crystal & space group & system & functional & remark & result \\
\hline
Ti32CuC12N16 & R32 & no spin & DFT-r2SCAN & - & mean atomic volume 10.4 A^3/atom \\
Cs2As6Te & P-1 & - & r2SCAN+rVV10 & - & heat of formation -0.37 eV per atom \\
Cu₂O₃ (copper(III) oxide) & Fdd2 & (311) facet & DFT-r2SCAN & may be polar & E_surf 0.94 J/m^2 \\
FeS₃₅W₁₈ & P3m1 & - & r2SCAN+rVV10 & - & mean atomic volume 17.9 A^3/atom \\
LiMgAl4V6O16 & R3m & - & DFT-r2SCAN & - & mean atomic volume 9.9 A^3/atom \\
(001) MgN₂Ta surface & I4₁/amd & - & r2SCAN+rVV10 & - & E_surf 1.61 J/m^2 \\
Mg₂MnN₂ & I4/mmm & - & DFT-HSE06 & - & computed E_g^dir 0.97 eV \\
Hf₄Ni₃Pd₉ & P-6m2 & - & DFT-r2SCAN & - & net magnetic moment μ 0.00 μ_B/atom \\
Zr4SnC3 & P63/mmc & - & DFT-r2SCAN & - & mean atomic volume 15.6 A^3/atom \\
(100) Al₅CuO₈ surface & F-43m & - & DFT-r2SCAN & - & ionisation energy 3.07 eV \\
GdLiN₄Si₂ & I-4 & - & DFT-HSE06 & - & computed E_g^dir 5.18 eV; calculated density 5.16 g/cm^3; decomposition energy ΔE_d (compound minus competing phases) 33 meV atom⁻¹ \\
Fe3Al4N5 & C222 & - & DFT-r2SCAN & - & calculated density 4.43 g/cm^3; decomposition energy ΔE_d (compound minus competing phases) 174 meV atom⁻¹; cohesive energy 5.30 eV per atom; density of states at the Fermi energy 0.20 per eV per atom \\
LaRuPtSi2 & P4/nmm & (001) surface & DFT-r2SCAN & - & E_surf 1.48 J/m^2 \\
CdLaSb₂ & P4/nmm & - & r2SCAN+rVV10 & - & heat of formation -0.77 eV per atom \\
GeO₆Ta₂ & Cc & - & DFT-r2SCAN & - & shear modulus 72 GPa; Young modulus 182 GPa \\
(100) O₅TaV surface & Pnma & slab: large & the study of adsorption in HSE06+D4 (starting from r2SCAN+rVV10's structures) & - & ΔE_ads(CO) at the HSE06-D4 level -0.56 eV \\
(11-24) CoPTb surface & P6₃/mmc & spin-restricted & DFT-r2SCAN & - & E_surf 1.57 J/m^2 \\
BaCuLaO₆Ti & P4/mmm & - & DFT-r2SCAN & - & shear modulus 95 GPa; Young modulus 238 GPa \\
(210) CoNiSi surface & Pnma & - & RPBE & - & RPBE molecular adsorption energy of CO -1.89 eV \\
Ba2SrAs2 & P21/c & - & DFT-HSE06 & - & computed energy band gap 1.48 eV \\
Be₂Ni₅Ta & P4/nmm & - & DFT-r2SCAN & - & calculated density 9.88 g/cm^3; decomposition energy ΔE_d (compound minus competing phases) 2 meV atom⁻¹; cohesive energy 5.25 eV per atom; density of states at the Fermi energy 0.20 per eV per atom \\
Ti3Ga2N2 & P63/mmc & - & DFT-r2SCAN & - & bulk modulus K 163 GPa \\
NaPd4Si4 & I4/m & - & DFT-r2SCAN & - & net magnetic moment μ 0.00 μ_B/atom \\
AgBaScSe₃ & Cmcm & - & DFT-r2SCAN & - & mean atomic volume 25.6 A^3/atom \\